DFT results

According to PBEsol, a Cl<sub>O</sub> center (next to 2 Cu) in CuSr<sub>2</sub>O<sub>3</sub> (space group Immm) (substitution level 1/15) has a density of states within about 0.4 eV of the Fermi level of 0.157 states/eV per atom.
According to PBEsol, a neutral Al vacancy (next to 8 Al, 1 Mo and 3 Ta) in TaMoCuAl8 (space group Cm) (33-atom cell) has a density of states within about 0.4 eV of the Fermi level of 0.325 states/eV per atom.
At the HSE06 level, a Cl<sub>Se</sub> center (site 2 of 2) in Pt<sub>3</sub>Se<sub>4</sub> (space group R-3m) (substitution level 1/16) shows a density of states within about 0.4 eV of the Fermi level of 0.244 states/eV per atom.
According to PBEsol, a neutral V<sub>Ta</sub> center in AlW<sub>6</sub>Ta (space group P4/mmm) (32 atoms/cell) has a density of states within about 0.4 eV of the Fermi level of 0.738 states/eV per atom.
At the rMS-RPBEl level, an Al<sub>Ge</sub> center in La<sub>4</sub>GeTe<sub>3</sub> (space group Cmmm) (substitution level 1/4) shows a density of states within about 0.4 eV of the Fermi level of 0.470 states/eV per atom.
According to HSE06, a neutral Ga-on-Sn antisite (4-fold site) in Sr2Cu4GaSn3 (space group P-4m2) (30-atom cell) has a density of states within about 0.4 eV of the Fermi level of 0.361 states/eV per atom.
At the v2-sregTM level, Ba2RuFeO6 (space group Fm-3m) (remark: not the ground state) shows a density of states within about 0.4 eV of the Fermi level of 0.423 states/eV per atom, a spin polarisation near the Fermi level of 60.44 % and a largest spin moment on one atom of 3.803 μB.
At the r2SCAN level, an Ir<sub>Rh</sub> center in CoRh<sub>2</sub>ScC (space group P4/mmm) (substitution level 1/12) shows a density of states within about 0.4 eV of the Fermi level of 0.394 states/eV per atom.
According to PBEsol, a neutral Al<sub>Ga</sub> center (next to 1 Al and 1 Ga) in AlGa<sub>3</sub>La<sub>3</sub> (space group P-1) (28 atoms/cell) has a density of states within about 0.4 eV of the Fermi level of 0.645 states/eV per atom.
At the HSE06 level, Pd3Ge (space group I4/mcm) shows a density of states within about 0.4 eV of the Fermi level of 0.186 states/eV per atom.
According to HISS, a Ni<sub>In</sub> center (site 1 of 2) in InSb-IV (space group Cmcm) (substitution level 1/12) (remark: doubtful: the cells may differ in a second way, such as a distortion that only some of them made, so their differences needn't come from the stated change) has a density of states within about 0.4 eV of the Fermi level of 0.318 states/eV per atom.
At the HISS level, Al<sub>4</sub>Ga<sub>4</sub>N<sub>7</sub>As (space group Cm) shows a density of states within about 0.4 eV of the Fermi level of 0.015 states/eV per atom.
At the HSEsol level, a neutral Y<sub>Mg</sub> center in CuAuPdY<sub>3</sub>Mg<sub>3</sub> (space group P3) (27 atoms/cell) shows a density of states within about 0.4 eV of the Fermi level of 0.643 states/eV per atom.
At the rVV10 level, a neutral Se<sub>S</sub> center (next to 3 Ta) in TaHf<sub>2</sub>S<sub>2</sub>Se<sub>4</sub> (space group P3m1) (36 atoms/cell) shows a density of states within about 0.4 eV of the Fermi level of 0.303 states/eV per atom.
At the HSE06 level, Al<sub>4</sub>Zn<sub>3</sub>La<sub>2</sub>Mg (space group C222) shows a density of states within about 0.4 eV of the Fermi level of 0.273 states/eV per atom.
According to r2SCAN, a N<sub>C</sub> center (next to 6 Nb) in NbTiCAs (space group P-3m1) (substitution level 1/8) has a density of states within about 0.4 eV of the Fermi level of 0.290 states/eV per atom.
At the WC level, an In<sub>Pd</sub> center (12-fold site) in Ni<sub>2</sub>PdGe<sub>2</sub> (space group P1) (substitution level 1/6) shows a density of states within about 0.4 eV of the Fermi level of 0.455 states/eV per atom.
At the SG4 level, a neutral Y-on-Rh antisite (site 1 of 3) in Y6RuRh5 (space group Cmmm) (36-atom cell) shows a density of states within about 0.4 eV of the Fermi level of 0.481 states/eV per atom.
At the PBEsol level, Cd substituting for Au in Nb3Au (space group P4/mmm) (1 in 8) shows a density of states within about 0.4 eV of the Fermi level of 0.882 states/eV per atom.
At the BEEF-vdW level, a Pt<sub>Ni</sub> center (next to 8 Al and 6 Ni) in Al<sub>4</sub>Ni<sub>3</sub>Ru (space group P4/mmm) (substitution level 1/12) shows a density of states within about 0.4 eV of the Fermi level of 0.426 states/eV per atom.
At the MS1 level, a Hf<sub>Sr</sub> center in PdSr<sub>2</sub>Ba (space group Cmcm) (substitution level 1/12) shows a density of states within about 0.4 eV of the Fermi level of 0.877 states/eV per atom.
According to r2SCAN+SOC, a Sn<sub>Nb</sub> center in Mo<sub>5</sub>Nb<sub>3</sub> (space group Im-3m) (substitution level 1/12) has a density of states within about 0.4 eV of the Fermi level of 0.644 states/eV per atom.
At the HSE06 level, an Ag<sub>Ti</sub> center in Al<sub>2</sub>Co<sub>4</sub>NbTi (space group P-4m2) (substitution level 1/4) shows a density of states within about 0.4 eV of the Fermi level of 0.528 states/eV per atom.
According to PBEsol, Ag<sub>2</sub>PdY<sub>3</sub> (space group P4/mmm) has a density of states within about 0.4 eV of the Fermi level of 0.752 states/eV per atom.